With r2SCAN meta-GGA, we obtain for a dilute In solute in MnP-type IrSi (space group Pnma) a heat of solution of In on Si's site of 0.67 eV, a heat of solution of In on Si's site at saturation of 0.87 eV, a change of volume by one atom of In on Si's site of 7.3 Å³ and a binding energy of In on Si's site with a vacancy of 0.55 eV.